Computed values

| Crystal | Symmetry | Case | Method | Remark | Ionization potential [eV] |
|---|---|---|---|---|---|
| Cu3AgO2(02-21) surface | R-3m, rhombohedral | O termination above AgCu3, from the bulk band edges | r2SCAN | - | 5.1 |
| (H3O)2ZrF6 | C2/c | (11-2) surface, ending in F over H, from the bulk band edges | r2SCAN+rVV10 | - | 9.7 |
| Mn3Ba4O10(010) surface | Cmce, orthorhombic | BaO termination above Mn, from the bulk band edges | r2SCAN+U | - | 3.9 |
| lithium closo-decaborate(10-11) surface | P6422, hexagonal | H (out of BH4) termination above a half-occupied layer of H, B, LiH, BH3 (out of BH4) and B, from the bulk band edges | HSE06 | - | 7.3 |
| Ba2Si | Pnma | (100) surface, ending in Ba over Ba, from the bulk band edges | HSE06 | - | 1.8 |
| PtCuSr3O6(001) surface | C2/c, monoclinic | Sr termination above O, from the bulk band edges | r2SCAN | - | 3.7 |
| ZnCu2SiTe3S(110) surface | Cm, monoclinic | a half-occupied layer of Zn termination above Te, from the bulk band edges | r2SCAN | - | 4.8 |
| SrCaZnSbAs | Cmc21 | (130) surface, ending in Ca over Zn, from the bulk band edges | HSE06 | - | 3.3 |
| YAgHfS4 | Imma | (110) surface, ending in half a plane of Ag over S, from the bulk band edges | HSE06 | - | 5.8 |
| CaB2O(OH)6·2H2O | P-1 | (100) surface, ending in half a plane of H over O, H, half a plane of H and H, from the bulk band edges | r2SCAN+rVV10 | - | 6.8 |
| Zn4SeS3(110) surface | P-43m, cubic | Zn2SeS termination above Zn2S2, from the bulk band edges | HSE06 | - | 6.7 |
| In2Ba7Se6F8(010) surface | C2/m, monoclinic | In2Ba7Se6F8 termination above In2Ba7Se6F8, from the bulk band edges | r2SCAN | - | 4.4 |
| indium(III) telluride(130) surface | Imm2, orthorhombic | In termination above Te, from the bulk band edges | r2SCAN+rVV10 | - | 5.4 |
| Cu3Nb2O8 | P-1 | (112) surface, ending in O over O, from the bulk band edges | r2SCAN | - | 7.6 |
| Ca2SiF8(110) surface | C2/m, monoclinic | F termination above Ca, from the bulk band edges | r2SCAN | - | 7.6 |
| ZnNdAsO(102) surface | P4/nmm, tetragonal | ZnO termination above As, from the bulk band edges | r2SCAN | 4f levels left out | 4.1 |
| Sc3YO6(111) surface | Ia-3, cubic | 3 O termination above 6 O, from the bulk band edges | HSE06 | - | 7.1 |
| CaLa2Se4 | I-42d | (100) surface, ending in half a plane of Se over 2 Ca, from the bulk band edges | r2SCAN+rVV10 | - | 4.9 |
| B-type aluminum metaphosphate(100) surface | - | 2 O termination above Al, from the bulk band edges | HSE06 | - | 9.2 |
| scheelite-type HfSiO4 | I41/a | (101) surface, ending in HfO over O, from the bulk band edges | HSE06 | - | 7.4 |
| Ge3F8 | P21/c | (011) surface, ending in Ge over F, from the bulk band edges | HSE06 | - | 8.8 |
| Sr2AgAs2O8(001) surface | C2/m, monoclinic | O termination above O and Sr, from the bulk band edges | HSE06 | - | 7.1 |
| SnCdAg2Se3S(11-2) surface | Cm, monoclinic | Ag termination above S, from the bulk band edges | r2SCAN+rVV10 | - | 5.6 |
| CdGeAsP(110) surface | Cc, monoclinic | a half-occupied layer of As termination above Cd and P, from the bulk band edges | r2SCAN | - | 4.7 |
| ZrCa2Si4O12(010) surface | P21/m, monoclinic | a half-occupied layer of CaO2 termination above Si2O, from the bulk band edges | r2SCAN | - | 7.7 |
| CuAs2O6(100) surface | C2/c, monoclinic | a half-occupied layer of Cu termination above O, from the bulk band edges | r2SCAN | - | 6.3 |
| rubidium metavanadate(010) surface | Pbcm, orthorhombic | O termination above Rb, from the bulk band edges | HSE06 | - | 7.5 |
| indium oxyfluoride(011) surface | Fddd, orthorhombic | a half-occupied layer of F termination above O, from the bulk band edges | r2SCAN | - | 7.2 |
| Bi3TaO7 | C2221 | (001) surface, ending in Bi2O3 over O, from the bulk band edges | r2SCAN | - | 4.8 |
| YbHCl(001) surface | P4/nmm, tetragonal | Cl termination above Yb, from the bulk band edges | HSE06 | - | 4.9 |
| laihunite (Fe3Si2O8) | - | (100) surface plane, O termination above FeSiO2, from the bulk band edges | HSE06 | - | 7.1 |
| CrAlLa3S7(10-1) surface | P21, monoclinic | 0.5 S (out of LaS) termination above a half-occupied layer of Cr, S, S, LaS0.5 (out of LaS) and LaS, from the bulk band edges | r2SCAN | - | 4.5 |